According to PET-OMAD-S (machine-learned potential), VTiCN (P4/mmm) has an atomic volume of 9.1 Å^3/atom.

According to DFT-PBE, FeTa4P (P4/mcc) has a magnetic moment of 0.00 μ_B/atom.

According to WC, PbFCl-type BaFCl ((001)-plane biaxial strain: +2.4%) has a theoretical energy band gap of 5.44 eV.

At the PET-OMat-S (machine-learned potential) level, molybdenum phosphide (P-6m2) (+3.6% strain applied along the [11-20] axis) shows an E_strain of 14.18 meV per atom and a uniaxial stress (tension positive) of 8.463 GPa.

According to DFT-HSE06, Pt2AlAgF12 (P-1) has a theoretical lowest direct band-gap energy E_dir of 2.886 eV.

At the DFT-PBEsol level, thortveitite (scandium disilicate) (C2/m) ((001)-plane biaxial strain: -1%) shows an E_strain of 1.879 meV per atom and an avg. in-plane stress (+ = tension) of -2.394 GPa.

According to DFT-HSE06, hexagonal-diamond germanium (P63/mmc) (initial structure: lonsdaleite) has a theoretical energy band gap of 0.00 eV.

According to MACE-MPA-0 (machine-learned potential), NiPdPt2Si4 (Pm) has a lowest optical phonon frequency at Γ (imaginary shown as negative) of 62.64 1/cm.